First-principles data

r²SCAN+rVV10 predicts that antipolar orthorhombic (Pbca) Hf0.5Zr0.5O2 with Ce on 18.8% of the cation sites (stress-free, one quasi-random Hf13Zr13Ce6O64 cell) (remark: not checked against measurements) has a computed band-gap energy (counting any defect levels) of 2.35 eV.
r2SCAN meta-GGA gives Si at the Σ13 (320)[001] symmetric tilt grain boundary in fcc Cu (one solute atom per 0.69 nm²) (remark: not checked against measurements) a surface segregation energy from a substitutional site in bulk Cu, solute at its most stable site on either fracture surface (negative if bound) of -0.46 eV.
LAK on r²SCAN geometries predicts that an O atom (bonded to 1 In, 1 Ga and 1 Zn; 3.95 Å from the defect) at interstitial H (charge -1; as a hydroxyl; nearest metals In at 2.4 Å, Zn at 2.5 Å, In at 2.6 Å, Zn at 2.6 Å and Ga at 3.5 Å) in amorphous oxide with a metal composition of In:Ga:Zn = 1:1:4 (remark: such values missed their lab check; a learned potential made the glass; it may ionize in a larger cell; metals trap two of the electrons, and in HSE06 such forms are almost never as stable as charge +1) has an oxygen-17 quadrupolar coupling C_Q of 4.01 MHz.
r2SCAN meta-GGA predicts that the (021) twin boundary in monoclinic ZrO2 (remark: from thin grains and few k-points, so it can be tenths of an eV off; the two grains' band edges are offset, which narrows the gap; a lower structure may exist; may depend on the cell's size) has a highest occupied level relative to the bulk VBM of -0.10 eV and a lowest empty level referenced to the bulk CBM of 0.00 eV.
ωB97M-V/C-PCM//B3LYP-D4 gives Si-C bond breaking by NH₂O⁻ in the water-solvated Si(OH)₃-CH₃ cluster model of a low-permittivity organosilicate (3 added explicit waters, c(etchant) = 1 mol/L, along the associative path) (remark: this method missed its lab check) a free energy of the pre-reaction complex with respect to the isolated reactants at 25 °C of -21.8 kJ mol⁻¹, a ΔG of TS1 for Si-O bond formation at 25 °C with respect to the separate reactants of 25.4 kJ mol⁻¹, a relative Gibbs energy of the intermediate adduct (25 °C, separated reactants taken as zero) of 14.1 kJ mol⁻¹, a ΔG of TS2 vs. separated reactants (Si–C cleavage + H transfer, 25 °C) of 117.5 kJ mol⁻¹ and a relative free energy of the product complex (PC) at 25 °C, with the sum of the isolated reactants set to zero of -98.4 kJ mol⁻¹.
transition-state theory on PBE0-D3(BJ) predicts that the gas-phase reaction TiF4 + SiH4 → TiHF3 + SiH3F (remark: not checked against measurements) has a log10(k′/s⁻¹), with k′ the pseudo-first-order rate constant at 100 Pa co-reactant and 200 °C of -8.1, a log10(k′/s⁻¹), with k′ the pseudo-first-order rate constant at 100 Pa co-reactant and 300 °C of -6.0 and a log10(k′/s⁻¹), with k′ the pseudo-first-order rate constant at 100 Pa co-reactant and 400 °C of -4.6.
r2SCAN meta-GGA predicts that amorphous indium zinc oxide (1:1 In:Zn) with one O replaced by N (O site whose first shell was In at 2.08, 2.09, 2.26 and 2.33 Å, electron chemical potential at the CBM, atomic chemical potentials set by ½N₂ and ½O₂) (remark: a learned potential made the glass; not checked against measurements, and a related check on crystals missed; one site in one model; includes a lasting rearrangement of the glass) has an E_form, charge state -1 of 4.75 eV.
rev-vdW-DF2 predicts that the band of the O-H stretch of OH bonded to two Al (the higher in wavenumber of 2 such; 3 modes per cell) at the reacting site after the step O-H* + O-HfCl3* → (O)2HfCl2* + HCl (earlier: HfCl4 binds at O-H and loses Cl as HCl) on hydroxylated α-Al₂O₃(0001) (15.3 bridging OH/nm²) (1.4 nm² surface cell) (remark: such values missed their lab check in r2SCAN+rVV10; the product may have lower forms) has an intensity-weighted average harmonic wavenumber of 3711 cm⁻¹.